NaLi$_2$P in R3m by GGA-PBEsol => formation energy per atom -0.52 eV/atom
Nb$_6$C$_3$N$_2$ in C2/m by GGA-PBEsol => formation energy per atom -0.89 eV/atom